tantalum (Ta) [#229], Y diffusing by the vacancy mechanism, substituting for Ta, as a complex with a vacant Ta site by RPBE on r2SCAN geometries (remark: not checked against measurements; may not be converged with the cell's size) -> E_b(solute–vacancy), with E_b > 0 for attraction 1.03 eV
ruthenium aluminide (RuAl) [#221], In diffusing by the vacancy mechanism, substituting for Ru, as a complex with a vacant Ru site by PBEsol on r2SCAN geometries (remark: not checked against measurements) -> E_b(solute–vacancy), with E_b > 0 for attraction 0.22 eV
Ni3Si [Pm-3m], Rh migration by the vacancy mechanism, on Ni's site, paired with a vacancy of Ni by RPBE on r2SCAN geometries (remark: not checked against measurements) -> E_b(solute–vacancy), with E_b > 0 for attraction 0.07 eV
ZrN [Fm-3m], Cd migration by the vacancy mechanism, on N's site, paired with a vacancy of N by PBEsol on r2SCAN geometries (remark: not checked against measurements) -> E_b(solute–vacancy), with E_b > 0 for attraction 0.11 eV
TiSi [Pnma], Cd migration by the vacancy mechanism, on Si's site, paired with a vacancy of Si, axes b < c < a by PBEsol on r2SCAN geometries (remark: not checked against measurements) -> E_b(solute–vacancy), with E_b > 0 for attraction 0.14 eV
niobium carbide (NbC) [#225], In diffusing by the vacancy mechanism, substituting for C, as a complex with a vacant C site by PBEsol on r2SCAN geometries (remark: not checked against measurements; the ideal crystal is unstable in this method) -> E_b(solute–vacancy), with E_b > 0 for attraction -0.05 eV
tantalum disilicide (TaSi2) [#180], Cd diffusing by the vacancy mechanism, substituting for Si, as a complex with a vacant Si site by PBEsol on r2SCAN geometries (remark: not checked against measurements) -> E_b(solute–vacancy), with E_b > 0 for attraction 0.14 eV
titanium diboride (TiB2) [#191], Li diffusing by the vacancy mechanism, substituting for Ti, as a complex with a vacant Ti site by PBEsol on r2SCAN geometries (remark: not checked against measurements; may not be converged with the cell's size) -> E_b(solute–vacancy), with E_b > 0 for attraction -0.41 eV
niobium disilicide (NbSi2) [#180], Re diffusing by the vacancy mechanism, substituting for Nb, as a complex with a vacant Nb site by r²SCAN (remark: not checked against measurements) -> E_b(solute–vacancy), with E_b > 0 for attraction 0.40 eV
VN [P-6m2], Ga migration by the vacancy mechanism, on V's site, paired with a vacancy of V by optB86b-vdW on r2SCAN geometries (remark: not checked against measurements; a structure wasn't relaxed in its final electronic state) -> E_b(solute–vacancy), with E_b > 0 for attraction 0.54 eV
Al3Ru2 [#139], Zr diffusing by the vacancy mechanism, substituting for Al, as a complex with a vacant Al site by optB86b-vdW on r2SCAN geometries (remark: not checked against measurements; a lower, disordered structure isn't counted) -> E_b(solute–vacancy), with E_b > 0 for attraction 0.03 eV
titanium disilicide (TiSi2) [#63], Pd diffusing by the vacancy mechanism, substituting for Ti, with an Ti vacancy partner, cell setting a < c < b by RPBE on r2SCAN geometries (remark: not checked against measurements) -> E_b(solute–vacancy), with E_b > 0 for attraction 0.18 eV
niobium nitride (NbN) [#187], Ag diffusing by the vacancy mechanism, substituting for Nb, as a complex with a vacant Nb site by PBEsol on r2SCAN geometries (remark: not checked against measurements) -> E_b(solute–vacancy), with E_b > 0 for attraction 0.41 eV
nickel monoaluminide (NiAl) [#221], vanadium diffusing by the vacancy mechanism, substituting for Al, as a complex with a vacant Al site by optB86b-vdW on r2SCAN geometries (remark: not checked against measurements; in the lowest pair an atom of Ni has filled the Al vacancy and left its own site empty) -> E_b(solute–vacancy), with E_b > 0 for attraction 0.14 eV
RuSi [Pm-3m], Mo migration by the vacancy mechanism, on Si's site, paired with a vacancy of Si by optB86b-vdW on r2SCAN geometries (remark: not checked against measurements) -> E_b(solute–vacancy), with E_b > 0 for attraction 0.24 eV
zirconium carbide (ZrC) [#225], Sb diffusing by the vacancy mechanism, substituting for Zr, as a complex with a vacant Zr site by PBEsol on r2SCAN geometries (remark: not checked against measurements) -> E_b(solute–vacancy), with E_b > 0 for attraction 3.21 eV